Calculated properties

Formula & Symmetry & Functional & Result \\
\hline
NaDyW2O8 & I-4 & the study of doping limits (r2SCAN, against HSE06's band edges) & p-type dopability limit above the valence band edge 2.28 eV \\
Cu2CdSnTe2S2 & C2 & the study of doping limits (r2SCAN+rVV10, against HSE06's band edges) & p-type dopability limit above the valence band edge 0.10 eV; n-type doping limit (E_CBM − EF) 0.31 eV; larger of the doping-limit offsets EC − E_lim(n) and E_lim(p) − EV 0.31 eV \\
LuCuO2 & R-3m & the study of doping limits (r2SCAN, against HSE06's band edges) & p-type dopability limit above the valence band edge -0.19 eV \\
Cd2GeO4 & R-3 & the study of doping limits (r2SCAN, against HSE06's band edges) & p-type dopability limit above the valence band edge 2.01 eV \\
Sr4CaO5 & R-3m & the study of doping limits (r2SCAN, against HSE06's band edges) & p-type dopability limit above the valence band edge 0.27 eV; n-type doping limit (E_CBM − EF) -0.22 eV \\
Ge2Sb2Se5 & P2_1/m & the study of doping limits (r2SCAN+rVV10, against HSE06's band edges) & p-type dopability limit above the valence band edge -0.04 eV; n-type doping limit (E_CBM − EF) 0.53 eV \\
Ba2BeN2 & I4/mmm & the study of doping limits (r2SCAN, against HSE06's band edges) & p-type dopability limit above the valence band edge 0.43 eV; n-type doping limit (E_CBM − EF) -0.24 eV; larger of the doping-limit offsets EC − E_lim(n) and E_lim(p) − EV 0.43 eV \\
chalcopyrite CuGaSe2 & I-42d & the study of doping limits (r2SCAN, against HSE06's band edges) & p-type dopability limit above the valence band edge -0.33 eV; n-type doping limit (E_CBM − EF) 0.43 eV; minimum of the electron and hole doping limits -0.33 eV \\
NH4NO3 & P-421m & the study of doping limits (r2SCAN+rVV10, against HSE06's band edges) & p-type dopability limit above the valence band edge 2.32 eV \\
Ba3Ga3NbSi2O14 & P321 & the study of doping limits (r2SCAN, against HSE06's band edges) & p-type dopability limit above the valence band edge 1.88 eV \\
InSiSe3 & R-3 & the study of doping limits (r2SCAN+rVV10, against HSE06's band edges) & p-type dopability limit above the valence band edge 0.22 eV; n-type doping limit (E_CBM − EF) -0.40 eV \\
CaV2O6 & C2/m & the study of doping limits (r2SCAN, against HSE06's band edges) & p-type dopability limit above the valence band edge 1.94 eV; n-type doping limit (E_CBM − EF) 0.71 eV \\
LaAgO2 & R-3m & the study of doping limits (r2SCAN, against HSE06's band edges) & p-type dopability limit above the valence band edge 0.75 eV \\
SiAs & P6_3/mmc & the study of doping limits (r2SCAN+rVV10, against HSE06's band edges) & p-type dopability limit above the valence band edge -0.97 eV; n-type doping limit (E_CBM − EF) -0.625 eV \\
Mg4ZnSe5 & Cmc2_1 & the study of doping limits (r2SCAN+rVV10, against HSE06's band edges) & p-type dopability limit above the valence band edge 0.16 eV; n-type doping limit (E_CBM − EF) 0.06 eV \\
BaGa2B2O7 & Cmcm & the study of doping limits (r2SCAN, against HSE06's band edges) & p-type dopability limit above the valence band edge 1.40 eV \\
kesterite-type Cu2ZnSiTe4 & - & the study of doping limits (r2SCAN, against HSE06's band edges) & p-type dopability limit above the valence band edge -0.08 eV; n-type doping limit (E_CBM − EF) 0.83 eV; larger of the doping-limit offsets EC − E_lim(n) and E_lim(p) − EV 0.83 eV \\
LaBiOS2 & P4/nmm & the study of doping limits (r2SCAN+rVV10, against HSE06's band edges) & p-type dopability limit above the valence band edge 0.69 eV; n-type doping limit (E_CBM − EF) -0.46 eV \\
zinc-blende CdS & - & the study of doping limits (r2SCAN, against HSE06's band edges) & p-type dopability limit above the valence band edge -0.05 eV; n-type doping limit (E_CBM − EF) -0.96 eV \\
Cd2ZnSe2S & Imm2 & the study of doping limits (r2SCAN, against HSE06's band edges) & p-type dopability limit above the valence band edge -0.33 eV; n-type doping limit (E_CBM − EF) -0.69 eV \\
CuCd2GaTe4 & I-4 & the study of doping limits (r2SCAN, against HSE06's band edges) & p-type dopability limit above the valence band edge 0.12 eV; n-type doping limit (E_CBM − EF) 0.33 eV; minimum of the electron and hole doping limits 0.12 eV \\
AgVTeO6 & P-31c & the study of doping limits (r2SCAN, against HSE06's band edges) & p-type dopability limit above the valence band edge 1.43 eV \\
chalcopyrite CuInTe2 & - & the study of doping limits (r2SCAN, against HSE06's band edges) & p-type dopability limit above the valence band edge -0.31 eV; n-type doping limit (E_CBM − EF) 0.224 eV \\
Be2GeSiN4 & Pc & the study of doping limits (r2SCAN, against HSE06's band edges) & p-type dopability limit above the valence band edge 1.35 eV; n-type doping limit (E_CBM − EF) 2.68 eV; larger of the doping-limit offsets EC − E_lim(n) and E_lim(p) − EV 2.68 eV \\